Simulation summary

Compound	Space group	Case	Functional	E<sub>vac</sub> − E<sub>F</sub> [eV]
Ca3IrIn3Sn2	P-62m	(11-20) surface, ending in half a plane of In over 2 Ca	r2SCAN	2.6
Fe5B2	Cmmm	(001) surface, ending in 3 Fe over Fe2B2	r2SCAN	4.0
(1 0 0) Cr<sub>3</sub>GaN surface	P-4m2	CrGa-terminated, with Cr<sub>2</sub>N beneath	r2SCAN	4.3
Y3ZrN4	Cmmm	(010) surface, ending in YZrN2 over N	r2SCAN	2.0